Computed values

1. clean Ir(111), surface Ir atom (bonded to 9 Ir, and to 2 Si of the adsorbate; 0.1 Å above the adsorbate-free surface's top heavy atom) beside reacted Si2H6 (split into H2Si2 (on Ir) and 4 × H (on Ir)), coverage 0.98 per nm²: PBEsol ΔSCF on r2SCAN+rVV10 geometries (remark: its lab check passed, but had no case like this; other products may be lower) Ir 4f7/2 BE (vs. EF, one-point calibration to experiment) 60.63 eV, XPS chemical shift of Ir 4f7/2 from the substrate component -0.18 eV